Simulation summary

PbZrO3 (#148)
functional: r²SCAN
remark: without LO-TO splitting
highest phonon wavenumber at q = 0 (without LO–TO splitting): 654 1/cm

SrAg2GaSi (#107)
functional: r2SCAN-L
D(E) averaged from about 0.2 eV below to about 0.2 eV above E_F: 0.378 states/eV per atom

GeZr3O8 (#121), on the lattice of HfZr3O8
functional: HSE
calculated lowest direct band-gap energy E_dir: 5.741 eV

V3Ni2 (#139), +2% uniaxial strain along [001]
functional: r²SCAN
D(E) averaged from about 0.2 eV below to about 0.2 eV above E_F: 0.856 states/eV per atom
E(ε) − E(0): 4.574 meV per atom
applied uniaxial stress (σ > 0 for tension): 6.062 GPa

KAcSeTe (#160)
functional: GGA-PBEsol
C33: 36.64 GPa
C44: 16.73 GPa
polycrystalline Poisson's ratio ν (Hill average): 0.255
longitudinal sound velocity v_l (polycrystalline): 3.038 km s⁻¹
aggregate shear-wave velocity V_S: 1.744 km s⁻¹
θ_D from elastic constants: 173.6 K

KLiS (P4/nmm)
functional: GGA-PBEsol
C44: 16.20 GPa
highest phonon frequency at q = 0 for the cell used in the calculation: 410.5 1/cm
polycrystalline Poisson's ratio ν (Hill average): 0.241
longitudinal sound velocity v_l (polycrystalline): 5.220 km s⁻¹
aggregate shear-wave velocity V_S: 3.049 km s⁻¹
θ_D from elastic constants: 364.8 K

Ca2In2S5 (#164), -1.6% biaxial strain in the (0001) plane
functional: HSE06+D3
frequency of the lowest Γ-point optical mode (negative values denote imaginary frequencies): 27.31 1/cm

Mg2Hg3S5 (#166)
functional: optB86b-vdW
mean atomic volume: 20 Å^3/atom

CeSn3O8 (Pm-3m)
functional: r²SCAN
formation energy: -2.0 eV/atom

SnS (#62), +2.4% uniaxial strain along [001]
functional: PBEsol on HSE06 bands + spin-orbit coupling
electron mobility averaged over all directions at 300 K: 349.8 cm²/Vs
electron mobility along the stress direction at 300 K: 349.2 cm²/Vs
mean transverse electron mobility (⊥ to the loading axis, 300 K): 350.1 cm²/Vs
direction-averaged hole drift mobility at 300 K: 173.5 cm²/Vs
longitudinal hole mobility μ_h (along the stress, T = 300 K): 211.5 cm²/Vs
300 K mobility of holes averaged over directions perpendicular to the stress: 154.6 cm²/Vs
measured: SnS (Pnma): electron mobility = 8.3 cm²/(V s) (polycrystal, n-type, grain-boundary scattering present), hole mobility = 90 cm²/(V s) (single crystal, 1e+18 carriers per cm³, 300 K, p-type)

Si2CGe (#115), -1.5% uniaxial strain along [100], other dimensions held
functional: SCAN+rVV10
D(E) averaged from about 0.2 eV below to about 0.2 eV above E_F: 0.059 states/eV per atom

hexagonal Y2O3 (#164), +1.5% uniaxial strain along [1-100]
functional: r²SCAN
calculated band gap E_g: 4.7 eV
measured: unstrained Y2O3 (Ia-3): band gap = 5.6 eV (approximate)

Sr2InO3Cl (#129), on the lattice of Ba2InO3Cl
functional: HSE
calculated lowest direct band-gap energy E_dir: 4.057 eV

Cu2GaAlO2Se2 (C2)
functional: r²SCAN
D(E) averaged from about 0.2 eV below to about 0.2 eV above E_F: 0.029 states/eV per atom

TiPtS3Se (#156), -1.6% biaxial strain in the (0001) plane
functional: rVV10
mean atomic volume: 20 Å^3/atom

Mg2Hg2SeS3 (#6)
functional: GGA-PBEsol
remark: doubtful
hole eff. mass (directional harmonic avg.): 0.634 m_e